DFT results

Crystal & System & Theory & Remark & Result \\
\hline
F2 on anatase TiO2(101) fluorinated to 5.2 nm⁻² terminal F plus 5.2 nm⁻² bridging F & molecularly adsorbed at 0.86 per nm² & r2SCAN+rVV10 & at best metastable, as a reacted form is lower in r2SCAN+rVV10 & shortest nonbonded distance from adsorbate F to surface Ti 3.58 Å; largest change in F-F bond length on adsorption 0.001 Å \\
amorphous InGaZnO_x (In/Ga/Zn molar ratio 3/1/1) & O atom (neighbours Ga at 1.90 Å (which has 4 O), Zn at 2.01 Å (4 O), In at 2.17 Å (5 O), In at 2.28 Å (6 O)), pristine structure from quench run 6, 1 eV line broadening, absolute energy scale set by the measured peak of ZnO & LAK with a full core hole on r2SCAN geometries & such values missed their lab check; a learned potential made the glass & onset of the O K-edge absorption (where the cross-section reaches 0.25 Mb) 532.34 eV; centroid of the O K-edge absorption (over 528 to 548 eV) 538.56 eV; peak energy of the O K-edge absorption (1st of 2 peaks) 534.3 eV; peak energy of the O K-edge absorption (2nd of 2 peaks) 537.9 eV \\
loss of H⁺ and H2O from the neutral complex [Ca(C3H2O4)(H2O)7] to form [Ca(C3H2O4)(OH)(H2O)5]⁻ in water & ligand, in any protonation state: malonate & r2SCAN-D4/SMD//B3LYP-D4 with 12 explicit outer waters & the same calculation in ωB97M-V/SMD missed its lab check; the method's mean absolute error on like measurements is 2.6 log units & pKa at 25 °C 10.1 \\
amorphous Nb2O5 & reaction Nb-O + CH3OH → Nb-OCH3 + H-O of one molecule with one Nb-O bond, at one 1.83 Å bond picked as typical, with the attacked Nb bonded to 5 O, and the leaving O to 2 Nb at an angle of 136° to the bond & transition-state theory on r2SCAN+rVV10 & not checked against measurements; a learned potential made the glass; other bonds change too; includes the molecule's move from another atom, where it may react more easily; the attacked bond doesn't fully break; the search may have missed a lower form; no tunnelling or back reaction & log10 of the prefactor in s⁻¹ (including the zero-point term, 25 °C) 15.5; log10 of the prefactor in s⁻¹ (including the zero-point term, 400 °C) 14.1; log10 of the prefactor in s⁻¹ (including the zero-point term, 900 °C) 13.7 \\